Computed values

amorphous Ga-Zn-O with Ga:Zn = 2:1, O atom (bonded to 1 Ga and 2 Zn; 3.21 Å from the defect) at interstitial H (charge -1; as a hydroxyl; nearest metals Ga at 2.5 Å, Zn at 2.5 Å, Ga at 2.5 Å, Ga at 2.7 Å and Ga at 2.8 Å) / LAK on r²SCAN geometries (remark: such values missed their lab check; a learned potential made the glass; metals trap two of the electrons) / nuclear quadrupole coupling constant C_Q of ¹⁷O: 4.98 MHz
a-In–Ga–Zn–O with cation ratio In:Ga:Zn = 3:1:2, O atom (bonded to 2 In and 2 Zn; 3.76 Å from the defect) at an O vacancy with one H 4.4 Å away (charge -1; as H on metal; the missing O was bonded to 3 In; the metals nearest to the vacant site are In at 1.5 Å, In at 2.2 Å, Ga at 2.5 Å, In at 2.7 Å and In at 3.5 Å) / DFT (r2SCAN) (remark: such values missed their lab check; a learned potential made the glass; it may ionize in a larger cell; metals trap two of the electrons, and in HSE06 such forms are almost never as stable as charge +1; includes a lasting rearrangement of the glass) / nuclear quadrupole coupling constant C_Q of ¹⁷O: -2.50 MHz / EFG asymmetry parameter η: 0.87